{"compound": "Mo4LiN5", "space_group": "R3m, #160", "method": "r²SCAN", "ω_log [meV]": 29.8, "r2SCAN London penetration depth λ_L in the clean limit [nm]": 93, "intrinsic coherence length ξ_0 from r²SCAN [nm]": 6, "Fermi-surface variation of the superconducting energy gap Δ calculated with r2SCAN [%]": 71, "twice the first moment of the Eliashberg function α²F(ω) in r2SCAN [meV²]": 1633}
{"compound": "TiAl7", "space_group": "P4/mmm", "method": "GGA-PBEsol", "ω_log [meV]": 22.4, "clean-limit London penetration depth [nm]": 44, "coherence length ξ of the defect-free superconductor [nm]": 94, "superconducting gap variation over the Fermi surface [%]": 53, "electron–phonon coupling constant times mean square phonon energy [meV²]": 454}
{"compound": "NbTi2C2N", "space_group": "P-3m1, #164", "system": "spin-orbit: if heavy", "method": "r²SCAN", "ω_log [meV]": 37.0, "defect-free London length λ_L calculated with r2SCAN, including the spin-orbit correction if any [nm]": 44, "ξ_clean (r²SCAN, incl. spin-orbit coupling correction, if any) [nm]": 92, "relative width of the superconducting gap distribution on the Fermi surface in r2SCAN, with any spin-orbit coupling correction [%]": 33, "λ × mean-squared phonon energy from r2SCAN (SOC correction included, if any) [meV²]": 1317}
{"compound": "Sn3Pt15Ti2", "space_group": "R-3m, #166", "method": "GGA-PBEsol", "ω_log [meV]": 9.2, "electron–phonon coupling constant times mean square phonon energy [meV²]": 26}
{"compound": "Ti3P2Se", "space_group": "P6_3/mmc, #194", "method": "r²SCAN", "ω_log [meV]": 20.9, "twice the first moment of the Eliashberg function α²F(ω) in r2SCAN [meV²]": 193}
{"compound": "Nb2TiC3", "space_group": "P-3m1, #164", "system": "spin-orbit: if heavy", "method": "r²SCAN", "ω_log [meV]": 31.8, "defect-free London length λ_L calculated with r2SCAN, including the spin-orbit correction if any [nm]": 42, "ξ_clean (r²SCAN, incl. spin-orbit coupling correction, if any) [nm]": 59, "relative width of the superconducting gap distribution on the Fermi surface in r2SCAN, with any spin-orbit coupling correction [%]": 31, "λ × mean-squared phonon energy from r2SCAN (SOC correction included, if any) [meV²]": 1364}
{"compound": "AlCrB", "space_group": "Cmcm, #63", "system": "spin-orbit: if heavy", "method": "r²SCAN", "ω_log [meV]": 41.1, "λ × mean-squared phonon energy from r2SCAN (SOC correction included, if any) [meV²]": 298}
{"compound": "Hf5Si3", "space_group": "I4/mcm, #140", "method": "GGA-PBEsol", "ω_log [meV]": 13.4, "clean-limit London penetration depth [nm]": 101, "coherence length ξ of the defect-free superconductor [nm]": 93, "superconducting gap variation over the Fermi surface [%]": 46, "electron–phonon coupling constant times mean square phonon energy [meV²]": 202}
{"compound": "BeV3N", "space_group": "Cmcm, #63", "system": "spin-orbit: if heavy", "method": "r²SCAN", "ω_log [meV]": 28.5, "defect-free London length λ_L calculated with r2SCAN, including the spin-orbit correction if any [nm]": 79, "ξ_clean (r²SCAN, incl. spin-orbit coupling correction, if any) [nm]": 492, "λ × mean-squared phonon energy from r2SCAN (SOC correction included, if any) [meV²]": 544}
{"compound": "MgLi3Si4", "space_group": "C2, #5", "method": "r²SCAN", "ω_log [meV]": 17.4, "r2SCAN London penetration depth λ_L in the clean limit [nm]": 77, "intrinsic coherence length ξ_0 from r²SCAN [nm]": 111, "Fermi-surface variation of the superconducting energy gap Δ calculated with r2SCAN [%]": 36, "twice the first moment of the Eliashberg function α²F(ω) in r2SCAN [meV²]": 397}
{"compound": "Mo3GeB4", "space_group": "P-6m2", "system": "spin-orbit: if heavy", "method": "r²SCAN", "ω_log [meV]": 20.3, "defect-free London length λ_L calculated with r2SCAN, including the spin-orbit correction if any [nm]": 48, "ξ_clean (r²SCAN, incl. spin-orbit coupling correction, if any) [nm]": 66, "relative width of the superconducting gap distribution on the Fermi surface in r2SCAN, with any spin-orbit coupling correction [%]": 63, "λ × mean-squared phonon energy from r2SCAN (SOC correction included, if any) [meV²]": 632}
{"compound": "V2RuSi", "space_group": "P4122", "system": "spin-orbit: if heavy", "method": "r²SCAN", "ω_log [meV]": 26.7, "defect-free London length λ_L calculated with r2SCAN, including the spin-orbit correction if any [nm]": 56, "ξ_clean (r²SCAN, incl. spin-orbit coupling correction, if any) [nm]": 202, "relative width of the superconducting gap distribution on the Fermi surface in r2SCAN, with any spin-orbit coupling correction [%]": 43, "λ × mean-squared phonon energy from r2SCAN (SOC correction included, if any) [meV²]": 411}
{"compound": "NiRbN2", "space_group": "P4/mmm, #123", "system": "spin-orbit: if heavy", "method": "r²SCAN", "ω_log [meV]": 12.7, "λ × mean-squared phonon energy from r2SCAN (SOC correction included, if any) [meV²]": 582}
{"compound": "Ti4ZnB6", "space_group": "Cmmm", "method": "r²SCAN", "ω_log [meV]": 46.7, "twice the first moment of the Eliashberg function α²F(ω) in r2SCAN [meV²]": 716}
{"compound": "YB2C2", "space_group": "P4/mbm, #127", "system": "spin-orbit: if heavy", "method": "r²SCAN", "ω_log [meV]": 39.0, "defect-free London length λ_L calculated with r2SCAN, including the spin-orbit correction if any [nm]": 46, "ξ_clean (r²SCAN, incl. spin-orbit coupling correction, if any) [nm]": 269, "relative width of the superconducting gap distribution on the Fermi surface in r2SCAN, with any spin-orbit coupling correction [%]": 32, "λ × mean-squared phonon energy from r2SCAN (SOC correction included, if any) [meV²]": 1462}
{"compound": "PdNb5Li2", "space_group": "P4/nmm, #129", "method": "GGA-PBEsol", "ω_log [meV]": 14.2, "clean-limit London penetration depth [nm]": 57, "coherence length ξ of the defect-free superconductor [nm]": 38, "superconducting gap variation over the Fermi surface [%]": 64, "electron–phonon coupling constant times mean square phonon energy [meV²]": 283}